Compound, Case, Theory, Remark, Result
(110) face of bare tantalum, "ordered monolayer of the phosphonic acid C11H23O3P (R-PO(OH)2 → RPO3H* + ½ H2, R = undec-10-enyl), 2-molecule cell, 5.21 molecules/nm²", rev-vdW-DF2, -, number of gauche bonds in the tails 0 per cell; mean number of bonds to the surface 2.5 per molecule; mean bond length from the molecule's O to the surface's Ta 2.29 Å
bare rutile GeO2(110), "ordered monolayer of the carboxylic acid C9H18O2 (R-COOH → RCOO* + H*, R = octyl, H* on a surface anion), 4.2 molecules per nm², 3 per cell", rev-vdW-DF2, "sensitive to the slab's thickness; protons moved, so the layer isn't quite the equation's product", number of gauche bonds in the tails 0 per cell; mean number of bonds to the surface 1.33 per molecule; mean bond length from the molecule's O to the surface's Ge 2.01 Å